Q: What does r²SCAN give for Mo5Si3 (space group I4/mcm) (W5Si3-type structure, in tension along [110], other stresses relaxed) (remark: not checked against measurements; in r2SCAN an instability sets in before the peak)?
A: The engineering strain corresponding to the ideal tensile strength is 17.5 %.